Simulation summary

Ta-terminated 211 MAX-type Ta2AlC(0001)–Ag(111) interface
functional: r2SCAN+rVV10
ideal work of separation (W_sep): 3.30 J m-2
metal–substrate work of adhesion Wa (not exceeding 2σ_metal): 2.48 J m-2
contact angle: 0 deg
interface spacing: 2.44 Å